{"formula": "one additional C atom incorporated in an amorphous W4N matrix", "case": "in one cell, at the highest saddle of the easiest endless path, with nearby atoms W 1.94, W 1.96, W 2.22, W 2.28, W 2.30 Å away, without zero-point energy", "xc": "PBEsol on rescaled r²SCAN geometries", "remark": "not checked against measurements; the glass itself settled at a site, which makes this unsure; a cell of the glass isn't fully settled; the settled glass's own saddles weren't calculated, which makes the barrier unsure; a most stable site has a host atom moved to another place, and a lower one may have been missed; for H in metallic glasses such barriers are mostly above the measured ones; a learned potential made the glass", "diffusion barrier [eV]": 2.59}
{"formula": "an extra C atom in amorphous Ti35Al15N50", "case": "in one cell, at the highest saddle of the easiest endless path, with nearby atoms N 1.81, Ti 2.00, Ti 2.02, Ti 2.06, Ti 2.19, Ti 2.24 Å away, without zero-point energy", "xc": "PBEsol on rescaled r²SCAN geometries", "remark": "not checked against measurements; a site's energy may be too low, if the glass itself settled; a most stable site has a host atom moved to another place, and a lower one may have been missed; an unconverged hop may be higher; for H in metallic glasses such barriers are mostly above the measured ones; a learned potential made the glass", "diffusion barrier [eV]": 3.43}
{"formula": "one additional F atom incorporated in an amorphous Hf41Si11N48 matrix", "case": "in one cell, at the highest saddle of the easiest endless path, with nearby atoms Hf 2.12, Hf 2.12, Hf 2.20, N 2.40 Å away, without zero-point energy", "xc": "RPBE on rescaled r²SCAN geometries", "remark": "not checked against measurements; a most stable site has a host atom moved to another place, and a lower one may have been missed; for H in metallic glasses such barriers are mostly above the measured ones; a learned potential made the glass", "diffusion barrier [eV]": 2.24}
{"formula": "one additional C atom incorporated in an amorphous W36Si14N50 matrix", "case": "one simulation cell, top saddle of the lowest-energy percolating diffusion path, with N at 1.96 Å and W at 1.97, 2.09, 2.13 Å, ZPE neglected", "xc": "r2SCAN", "remark": "not checked against measurements; a cell of the glass isn't fully settled; the settled glass's own saddles weren't calculated, which makes the barrier unsure; a most stable site has a host atom moved to another place, and a lower one may have been missed; for H in metallic glasses such barriers are mostly above the measured ones; a learned potential made the glass", "diffusion barrier [eV]": 3.96}
{"formula": "one additional O atom incorporated in an amorphous Ru50Zr50 matrix", "case": "averaged over supercells, no ZPE correction", "xc": "RPBE on rescaled r²SCAN geometries", "remark": "not checked against measurements; a most stable site has a host atom moved to another place, and a lower one may have been missed; for H in metallic glasses such barriers are mostly above the measured ones; a learned potential made the glass", "diffusion barrier [eV]": 1.92}
{"formula": "one additional S atom incorporated in an amorphous TaN matrix", "case": "averaged over supercells, no ZPE correction", "xc": "r2SCAN", "remark": "not checked against measurements; the glass itself settled at a site, which makes this unsure; the glass itself settled at a saddle, which makes this unsure; a most stable site has a host atom moved to another place, and a lower one may have been missed; one hop may have a higher saddle; leaves out a cell with no converged saddle; for H in metallic glasses such barriers are mostly above the measured ones; a learned potential made the glass", "diffusion barrier [eV]": 5.06}
{"formula": "one additional Cl atom incorporated in an amorphous Al60Ti40 matrix", "case": "in one cell, at the highest saddle of the easiest endless path, with nearby atoms Ti 2.26, Al 2.29, Ti 2.33, Ti 2.34 Å away, without zero-point energy", "xc": "r2SCAN", "remark": "not checked against measurements; a most stable site has a host atom moved to another place, and a lower one may have been missed; for H in metallic glasses such barriers are mostly above the measured ones; a learned potential made the glass", "diffusion barrier [eV]": 1.89}
{"formula": "one additional S atom incorporated in an amorphous WN matrix", "case": "one cell, rate-limiting saddle of the minimum-barrier percolation path, N at 2.17 Å, W at 2.25, 2.26, 2.58, 2.64 and 2.84 Å, without ZPE correction", "xc": "r2SCAN", "remark": "not checked against measurements; the glass itself settled at a site, which makes this unsure; a most stable site has a host atom moved to another place, and a lower one may have been missed; an unconverged hop may be higher; for H in metallic glasses such barriers are mostly above the measured ones; a learned potential made the glass", "diffusion barrier [eV]": 4.46}